{"compound": "BaCuGaPd", "space_group": "R3m", "system": "-1.5% biaxial strain in the (0001) plane", "method": "rev-vdW-DF2", "V/N [Å3/atom]": 23.2}
{"compound": "Ag2BaY", "space_group": "P4/mmm", "method": "r²SCAN", "V/N [Å3/atom]": 28.3}
{"compound": "Au3Ca2Sr", "space_group": "P4/mmm", "method": "r²SCAN", "ρ(300 K) [μΩ-cm]": 13.4}
{"compound": "AgCsS", "space_group": "P-6m2", "method": "PBEsol", "V/N [Å3/atom]": 28.2}
{"compound": "CLa", "space_group": "I-43m", "method": "PBEsol", "electronic DOS in a window of about ±0.2 eV centered on the Fermi energy [states/eV per atom]": 1.055}
{"compound": "Ca3MgCu2", "space_group": "P4/mmm", "method": "HSE06", "calculated bandgap [eV]": 0.00}
{"compound": "PPbSr", "space_group": "P4/nmm", "system": "at 1.5 GPa", "method": "PBEsol", "remark": "without LO-TO splitting", "highest optical phonon frequency at Γ [cm^-1]": 326}
{"compound": "Ag3Co2", "space_group": "R-3m", "method": "PBEsol+DMFT", "largest long-lived d-shell local moment in the paramagnetic state [μB]": 1.686, "maximum equal-time d-shell moment [μB]": 1.889}
{"compound": "CrRh4CuGa2", "space_group": "P4/mmm", "method": "PBEsol", "magnetization M [μ_B/atom]": 0.00}
{"compound": "In2Lu3YZn2", "space_group": "I4mm", "method": "HSE06", "calculated bandgap [eV]": 0.00}
{"compound": "InMg2SnSr", "space_group": "I4mm", "method": "PBEsol", "remark": "without LO-TO splitting", "highest optical phonon frequency at Γ [cm^-1]": 237}
{"compound": "ordered Hf0.75Zr0.25C", "space_group": "Pmmm", "method": "PBEsol", "V/N [Å3/atom]": 12.3}
{"compound": "RbTlSiSe3", "space_group": "P1", "method": "LDA", "m_h* (harmonic average over directions) [m0]": 1.323}
{"compound": "KNbO4Rb2", "space_group": "I-42m", "method": "HSE06", "remark": "without LO-TO splitting", "highest optical phonon frequency at Γ [cm^-1]": 828}
{"compound": "HgZnPb2Bi4", "space_group": "I-4", "method": "SevenNet-l3i5 (machine-learned potential)", "remark": "doubtful: it relaxed to a cell whose proportions differ from the given one's by over 8%", "formation enthalpy [eV atom⁻¹]": 0.13}
{"compound": "V5Si", "space_group": "Cmmm", "system": "at 4.5 GPa", "method": "r²SCAN", "length of lattice vector a [angstrom]": 4.046, "lattice parameter b [angstrom]": 12.20, "unit-cell edge length c [angstrom]": 3.097, "ρ [g cm⁻³]": 6.142, "mean NN distance [angstrom]": 2.518, "shortest V–neighbor distance in the first coordination shell [angstrom]": 2.487}